| crystal | symmetry | case | functional | result |
|---|---|---|---|---|
| Al3BN4 | Pmn21 | interstitial Cu | r2SCAN, against HSE06's band edges | donor ionization energy 2.39 eV; acceptor level above the VBM 4.49 eV; deepest defect energy level (above the VBM or below the CBM, whichever is closer) 2.39 eV |
| Ta2Se | P4/ncc | - | r2SCAN+rVV10 | crystal density 12.45 g/cc; E_hull (compound itself excluded from the hull) 14 meV atom⁻¹; E_coh 6.98 eV/atom; density of states at the Fermi level 0.73 per eV per atom |
| MnAs2(101) | Pnnm | - | DFT (r2SCAN) | surface energy 0.69 J/m² |
| Si2B2O7 | P21/c | - | DFT (r2SCAN) | crystal density 3.89 g/cc; E_hull (compound itself excluded from the hull) 216 meV atom⁻¹; E_coh 6.37 eV/atom |
| K2NiF4-type Ba2RuO4 | I4/mmm | - | DFT (r2SCAN) | crystal density 6.82 g/cc; E_hull (compound itself excluded from the hull) -8 meV atom⁻¹; E_coh 5.40 eV/atom; density of states at the Fermi level 0.28 per eV per atom |
| Eu3FeO6 | Cmc21 | - | r2SCAN+U | calculated minimum direct band gap 0.30 eV |
| GeSiSe4 | P-42m | orbitals: Ge Se Si | r2SCAN+rVV10 | Si p-orbital character of the VBM in the freestanding monolayer 0.00 %; Ge s-orbital character of the CBM in the freestanding monolayer 33 %; monolayer CBM Ge(p) fraction 0.00 %; Se s-orbital character of the CBM in the freestanding monolayer 4 %; monolayer CBM Se(p) fraction 54 %; Si s-orbital character of the CBM in the freestanding monolayer 1 % |
| Zr4InC2(20-21) | P63/mmc | - | DFT (r2SCAN) | surface energy 1.95 J/m² |
| Sr7Si21N32 | Pm | - | G0W0 with spin-orbit coupling | calculated VBM–CBM gap 4.31 eV |
| TaFeCo | Imma | - | DFT (r2SCAN) | mean formation energy of a set of vacancies 2.13 eV |
| MgThN2 | R-3m | - | DFT (r2SCAN) | cell volume per atom 14.8 Å3/atom |
| TlCa2VRe2O12 | C2/c | - | a learned potential, on a structure that the potential relaxed and DFT didn't | volume after relaxation with a machine-learning interatomic potential instead of DFT 13.81 Å3/atom; ΔEf with both energy and relaxation from an ML potential instead of DFT -2.214 eV/atom; energy relative to competing phases from a machine-learning potential, on a geometry optimized with the potential but not with DFT 8 meV atom⁻¹ |